DFT results

crystal; space group; theory; saturation magnetisation μ_0M_s [T]; DOS spin polarization at E_F [%]
Eu3OsO7; No. 63; r2SCAN; 1.42; 80